Calculated properties

Formula	Symmetry	Functional	Result
InCa3P3	Pnma, No. 62	r2SCAN	average on-site force constant of Ca 74 N/m; average on-site force constant of In 135 N/m; average on-site force constant of P 106 N/m
Lu2WO6	P2/c	r2SCAN	average on-site force constant of Lu 232 N/m; average on-site force constant of W 683 N/m; average on-site force constant of O 233 N/m